Task: estimate the r²SCAN result for CoTi3Cu4 (P4mm).
Answer: mean atomic volume 13.1 Å³ per atom

Task: estimate the OFR2 result for FeIr3 (Pm-3m) (ε_[110] = +2.25%, uniaxial).
Answer: net magnetization 0.00 μB per atom

Task: estimate the PET-MAD-S 1.6 (machine-learned potential) result for Cd3MgS2Te2 (Pmm2).
Answer: bulk modulus K 47 GPa

Q: What does r²SCAN give for calcite-type InBO3 (under uniaxial strain of +2% in the [1-100] direction, other dimensions fixed)?
A: The electron effective mass is 0.43 m_e.